DFT results

hybrid DFT (HSE06) gives Cd2TaNbO7 (Cm) (remark: doubtful: it includes the strain energy of another functional's geometry) an alloy formation enthalpy from the C2/m parent compounds Cd2Nb2O7 and Cd2Ta2O7 of -0.157 meV/atom.